Task: estimate the optB88-vdW result for PbTe4Zn3 (P-43m, No. 215) (remark: doubtful: the pseudopotential, basis or grid may have caused an error).
Answer: lowest ω_opt(Γ) (< 0 if imaginary) -63.47 cm^-1